First-principles data

Calculations on tetragonal KNi10Ge5 in P4/mmm, tetragonal with RPBE (remark: on (001)) yield a RPBE electric double-layer capacitance of 18.8 μF/cm² and a zero-charge potential calculated with the RPBE functional of -3.03 V.